Computed values

ordered Hf$_{0.5}$Zr$_{0.5}$O$_{2}$ (space group No. 2), $\mathrm{Cr_{i}}$ defect, alloy with an ordered atomic arrangement
functional: DD-RSH-CAM
d$_{min}$(Cr–O), q = +4: 1.78 Å
d$_{min}$(Cr–O), q = +3: 1.89 Å
d$_{min}$(Cr–O), q = +2: 1.94 Å
d$_{min}$(Cr–O), q = +1: 1.97 Å
d$_{min}$(Cr–O), q = 0: 1.97 Å
d$_{min}$(Cr–O), q = -1: 1.97 Å